gaseous TeH(NiPr2), name: (diisopropylamido)hydridotellurium by B2GP-PLYP-D3(BJ)//ωB97X-D3(BJ) (remark: not checked against measurements; the ion is at best metastable) => adiabatic ionization potential 7.05 eV
gaseous Hf(OMe)3(SMe2), name: (dimethyl sulfide)trimethoxohafnium by ωB97M-V//ωB97X-D3(BJ) (remark: not checked against measurements) => adiabatic ionization potential 4.13 eV
gaseous BMe2(NC4H8), name: dimethyl(pyrrolidino)borane by CCSD(T)//ωB97X-D3(BJ) (remark: not checked against measurements) => adiabatic ionization potential 8.30 eV
gaseous Se(NH2)(NHtBu), name: amido(tert-butylamido)selenium by PBE0-D3(BJ)//ωB97X-D3(BJ) (remark: not checked against measurements; the ion is at best metastable) => adiabatic ionization potential 7.25 eV, EA (adiabatic) -0.10 eV, VDE (anion) 1.43 eV
gaseous PMe2(tBu), name: (tert-butyl)dimethylphosphine by ωB97M-V//ωB97X-D3(BJ) (remark: not checked against measurements) => adiabatic ionization potential 7.54 eV
gaseous Y(tBu)2, name: bis(tert-butyl)yttrium by ωB97M-V//ωB97X-D3(BJ) (remark: not checked against measurements) => IE_ad (rearranged cation structure) 4.83 eV
gaseous PdCpF, name: (cyclopentadienyl)fluoropalladium by CCSD(T)//ωB97X-D3(BJ) (remark: not checked against measurements; a ground state's spin is unsure) => adiabatic ionization potential 7.82 eV, vertical electron affinity 1.73 eV, EA (adiabatic) 2.10 eV
gaseous NiMe2(cod), name: (1,5-cyclooctadiene)dimethylnickel by B2GP-PLYP-D3(BJ)//ωB97X-D3(BJ) (remark: not checked against measurements) => IE_ad (rearranged cation structure) 5.41 eV
gaseous WOCl3(py), name: trichlorooxo(pyridine)tungsten by ωB97M-V//ωB97X-D3(BJ) (remark: not checked against measurements) => adiabatic ionization potential 7.57 eV
gaseous GeCl2(NMe2), name: dichloro(dimethylamido)germanium by B2GP-PLYP-D3(BJ)//ωB97X-D3(BJ) (remark: not checked against measurements; the ion is at best metastable) => adiabatic ionization potential 7.30 eV
gaseous Cr(CO)4(N2), name: tetracarbonyl(dinitrogen)chromium by B2GP-PLYP-D3(BJ)//ωB97X-D3(BJ) (remark: not checked against measurements; the double hybrid and the other functionals disagree; a ground state's spin is unsure; spin-contaminated; this method's vertical and adiabatic electronic energies are in an impossible order, so at least one is poor) => adiabatic ionization potential 8.82 eV
gaseous MoF5(NiPr2), name: (diisopropylamido)pentafluoromolybdenum by B2GP-PLYP-D3(BJ)//ωB97X-D3(BJ) (remark: not checked against measurements; the ion is at best metastable) => adiabatic ionization potential 9.26 eV